First-principles data

According to PBEsol, Ruddlesden-Popper Sr2TiO4 in I4/mmm (-1.5% uniaxial strain along [001], other dimensions held) has an energy relative to the unstrained cell of 2.705 meV/atom and a uniaxial stress, positive in tension of -4.049 GPa. According to GFN1-xTB (tight binding), hexagonal graphite (C) (+0.5% (0001) biaxial strain) has an energy relative to the unstrained cell of 1.974 meV/atom and a mean in-plane stress, positive in tension of 7.311 GPa.